| Compound | Space group | Theory | Remark | Result | expt. |
|---|---|---|---|---|---|
| SrCaSn2O6 | Pmn21 | r2SCAN + SOC | - | valence spin splitting 0.00 meV; conduction spin splitting 0.00 meV | - |
| PbSnSe2 | P4/mmm | r2SCAN+rVV10 | - | absorption of a small sphere in water (400 to 700 nm) 6.6 μm²/μm³; absorption of a small sphere in water (700 to 1350 nm) 1.9 μm²/μm³ | - |
| RbAgNpBr6 | P-31c | r2SCAN+rVV10 | - | site moments (Np) 2.98 μB | - |
| LaMg11Pd | C2/m | DFT (r2SCAN) | - | volume 23 Å³/atom | - |
| CsPrCdSe3 | Cmcm | r2SCAN+rVV10 | 4f levels left out | energy above hull 0.0 meV/atom; density 5.26 g/cm³ | density 5.318 g/cm³ (orthorhombic, 153 K, calculated from X-ray cell) |
| Ba3Zn2As2P2 | C2/m | r2SCAN+rVV10 | - | volume 27 Å³/atom | - |
| SrPtSn4 | Cmcm | DFT (r2SCAN) | - | mean Bader basin volume (Sr) 20.1 Å³; mean Bader basin volume (Pt) 25.6 Å³; mean Bader basin volume (Sn) 27.4 Å³ | - |
| CeAu2In4 | Pnma | DFT (r2SCAN) | - | electrons per atom (filled shells, Ce 5d) 2.2; band centre from the Fermi level (filled shells, Ce 5d) -2.62 eV; electrons per atom (filled shells, Ce 4f) 1.2; band centre from the Fermi level (filled shells, Ce 4f) -0.59 eV; electrons per atom (filled shells, Au 5d) 9.5; band centre from the Fermi level (filled shells, Au 5d) -5.28 eV | - |
| Au3InSn3 | R-3 | DFT (r2SCAN) | - | interband ε2 (0.5 eV) 129; interband ε2 (0.75 eV) 89; interband ε2 (1 eV) 65; interband ε2 (1.25 eV) 43; interband ε2 (1.5 eV) 34; interband ε2 (2 eV) 21 | - |
| CeFe2Ge2 | I4/mmm | DFT (r2SCAN) | - | formation energy -0.4 eV/atom | - |
| FeAlF6 | R-3 | r2SCAN+U shifted to the HSE06 gap | - | onset of direct absorption at 1 per μm 5.63 eV; theoretical onset above band gap 0.01 eV; onset of direct absorption at 10 per μm 5.68 eV; direct absorption at 589 nm 0.00 per μm; efficiency of an ideal solar cell 0.5 μm thick by direct absorption 0.0 % | - |
| RuIrPdPt | P4mm | DFT (r2SCAN) | - | mean Bader charge (Ru) 0.38 e; mean Bader charge (Ir) -0.13 e; mean Bader charge (Pd) 0.03 e; mean Bader charge (Pt) -0.28 e | - |
| Y2ZrAlN | P4/mmm | DFT (r2SCAN) | - | electrons per atom (filled shells, N 2p) 4.1; band centre from the Fermi level (filled shells, N 2p) -4.36 eV | - |
| K3H2Br | P-3m1 | hybrid DFT (HSE06) | - | theoretical band gap 4.8 eV | - |
| TlBa2Cu2CmO7 | Pmm2 | r2SCAN+U | - | mean Bader basin volume (Tl) 19.7 Å³; mean Bader basin volume (Ba) 22.2 Å³; mean Bader basin volume (Cu) 10.1 Å³; mean Bader basin volume (Cm) 15.9 Å³; mean Bader basin volume (O) 13.0 Å³ | - |
| Ni3Cu | P63/mmc | DFT (r2SCAN) | - | elastic constant (C11) 337 GPa; elastic constant (C12) 168 GPa; elastic constant (C13) 114 GPa; elastic constant (C33) 377 GPa; elastic constant (C44) 62.9 GPa | - |